Calculated properties

DFT-r2SCAN predicts that CuP2 [Pna21] has an interband ε2 (3 eV) of 6.5 and an interband ε2 (5 eV) of 9.9. DFT-r2SCAN predicts that monoclinic La3Ir4Zn7 [No. 12] has an interband ε2 (0.5 eV) of 75, an interband ε2 (0.75 eV) of 54, an interband ε2 (1 eV) of 46, an interband ε2 (1.25 eV) of 36, an interband ε2 (1.5 eV) of 26 and an interband ε2 (2 eV) of 24. DFT-r2SCAN predicts that monoclinic Ag5Se2F2 [No. 12] has an interband ε2 (0.5 eV) of 9.7, an interband ε2 (0.75 eV) of 12, an interband ε2 (1 eV) of 12, an interband ε2 (1.25 eV) of 4.0, an interband ε2 (1.5 eV) of 1.3 and an interband ε2 (2 eV) of 1.1. DFT-r2SCAN gives YAgO [Cmce] an interband ε2 (3 eV) of 3.3 and an interband ε2 (5 eV) of 4.4. r2SCAN+rVV10 gives tetragonal Ba5O4 [No. 87] an interband ε2 (3 eV) of 2.7 and an interband ε2 (5 eV) of 2.4. DFT-r2SCAN predicts that hexagonal Ti4AuSbN2 [No. 187] has an interband ε2 (3 eV) of 10 and an interband ε2 (5 eV) of 11. DFT-r2SCAN gives Sc2NiAu [Fm-3m] an interband ε2 (0.5 eV) of 15, an interband ε2 (0.75 eV) of 8.0, an interband ε2 (1 eV) of 5.9, an interband ε2 (1.25 eV) of 4.0, an interband ε2 (1.5 eV) of 4.5 and an interband ε2 (2 eV) of 8.2. DFT-r2SCAN predicts that hexagonal Ba2Mg6Ag3 [No. 189] has an interband ε2 (3 eV) of 3.8 and an interband ε2 (5 eV) of 2.0. DFT-r2SCAN predicts that Zr2Zn3Al [Pmm2] has an interband ε2 (3 eV) of 11 and an interband ε2 (5 eV) of 11. DFT-r2SCAN predicts that HfFePdAl [F-43m] has an interband ε2 (0.5 eV) of 77, an interband ε2 (0.75 eV) of 45, an interband ε2 (1 eV) of 31, an interband ε2 (1.25 eV) of 24, an interband ε2 (1.5 eV) of 20 and an interband ε2 (2 eV) of 15. DFT-r2SCAN predicts that monoclinic YTa6C3S6 [No. 12] has an interband ε2 (3 eV) of 9.6 and an interband ε2 (5 eV) of 9.2. DFT-r2SCAN predicts that Ta5Nb4Mo [P4/mmm] has an interband ε2 (3 eV) of 19 and an interband ε2 (5 eV) of 21. DFT-r2SCAN predicts that Y2PtAl3 [R-3m] has an interband ε2 (0.5 eV) of 78, an interband ε2 (0.75 eV) of 58, an interband ε2 (1 eV) of 45, an interband ε2 (1.25 eV) of 26, an interband ε2 (1.5 eV) of 22 and an interband ε2 (2 eV) of 16. DFT-r2SCAN gives tetragonal Ca3NbPd12 [No. 123] an interband ε2 (3 eV) of 16 and an interband ε2 (5 eV) of 6.9. DFT-r2SCAN predicts that tetragonal SrPt2Zn2 [No. 139] has an interband ε2 (3 eV) of 7.2 and an interband ε2 (5 eV) of 5.2. DFT-r2SCAN predicts that hexagonal ErFe4B [No. 191] has an interband ε2 (0.5 eV) of 61, an interband ε2 (0.75 eV) of 42, an interband ε2 (1 eV) of 39, an interband ε2 (1.25 eV) of 34, an interband ε2 (1.5 eV) of 29 and an interband ε2 (2 eV) of 22. DFT-r2SCAN gives orthorhombic LaCuP2 [No. 42] an interband ε2 (3 eV) of 17 and an interband ε2 (5 eV) of 9.3. DFT-r2SCAN predicts that ScNiIrAl [F-43m] has an interband ε2 (0.5 eV) of 38, an interband ε2 (0.75 eV) of 53, an interband ε2 (1 eV) of 30, an interband ε2 (1.25 eV) of 16, an interband ε2 (1.5 eV) of 12 and an interband ε2 (2 eV) of 8.8. DFT-r2SCAN predicts that tetragonal CaIrAl5 [No. 123] has an interband ε2 (3 eV) of 11 and an interband ε2 (5 eV) of 11. DFT-r2SCAN gives tetragonal BaLa4Ag5 [No. 123] an interband ε2 (0.5 eV) of 51, an interband ε2 (0.75 eV) of 29, an interband ε2 (1 eV) of 21, an interband ε2 (1.25 eV) of 14, an interband ε2 (1.5 eV) of 12 and an interband ε2 (2 eV) of 11. DFT-r2SCAN predicts that CaCo2Ga9 [P6/mmm] has an interband ε2 (0.5 eV) of 8.9, an interband ε2 (0.75 eV) of 14, an interband ε2 (1 eV) of 25, an interband ε2 (1.25 eV) of 37, an interband ε2 (1.5 eV) of 37 and an interband ε2 (2 eV) of 36. DFT-r2SCAN predicts that orthorhombic NbAlB [No. 63] has an interband ε2 (0.5 eV) of 23, an interband ε2 (0.75 eV) of 18, an interband ε2 (1 eV) of 13, an interband ε2 (1.25 eV) of 9.6, an interband ε2 (1.5 eV) of 10 and an interband ε2 (2 eV) of 13. DFT-r2SCAN predicts that orthorhombic Ta6Mo5Pd [No. 71] has an interband ε2 (0.5 eV) of 122, an interband ε2 (0.75 eV) of 71, an interband ε2 (1 eV) of 46, an interband ε2 (1.25 eV) of 43, an interband ε2 (1.5 eV) of 38 and an interband ε2 (2 eV) of 29. DFT-r2SCAN predicts that Mg3ZnBi [P21/m] has an interband ε2 (3 eV) of 17 and an interband ε2 (5 eV) of 3.6. DFT-r2SCAN predicts that tetragonal YSc2ZrSb2 [No. 107] has an interband ε2 (3 eV) of 14 and an interband ε2 (5 eV) of 11. DFT-r2SCAN predicts that Mg3NiIn3Ge2 [P-62m] has an interband ε2 (3 eV) of 24 and an interband ε2 (5 eV) of 5.9. DFT-r2SCAN predicts that Zr6WGa2 [P-62m] has an interband ε2 (0.5 eV) of 104, an interband ε2 (0.75 eV) of 76, an interband ε2 (1 eV) of 52, an interband ε2 (1.25 eV) of 35, an interband ε2 (1.5 eV) of 25 and an interband ε2 (2 eV) of 21. DFT-r2SCAN predicts that Pd3Cu2Au8 [P2/m] has an interband ε2 (3 eV) of 9.9 and an interband ε2 (5 eV) of 5.2. DFT-r2SCAN gives tetragonal BaRhN [No. 131] an interband ε2 (0.5 eV) of 16, an interband ε2 (0.75 eV) of 8.8, an interband ε2 (1 eV) of 5.8, an interband ε2 (1.25 eV) of 6.1, an interband ε2 (1.5 eV) of 6.9 and an interband ε2 (2 eV) of 4.4. DFT-r2SCAN predicts that orthorhombic Ba2SnN2 [No. 64] has an interband ε2 (0.5 eV) of 10, an interband ε2 (0.75 eV) of 2.0, an interband ε2 (1 eV) of 1.3, an interband ε2 (1.25 eV) of 1.6, an interband ε2 (1.5 eV) of 1.8 and an interband ε2 (2 eV) of 3.3. DFT-r2SCAN gives hexagonal LaPt2Al [No. 194] an interband ε2 (0.5 eV) of 66, an interband ε2 (0.75 eV) of 43, an interband ε2 (1 eV) of 34, an interband ε2 (1.25 eV) of 24, an interband ε2 (1.5 eV) of 17 and an interband ε2 (2 eV) of 10. DFT-r2SCAN predicts that orthorhombic Y2Rh4In3 [No. 64] has an interband ε2 (0.5 eV) of 83, an interband ε2 (0.75 eV) of 57, an interband ε2 (1 eV) of 52, an interband ε2 (1.25 eV) of 33, an interband ε2 (1.5 eV) of 24 and an interband ε2 (2 eV) of 19.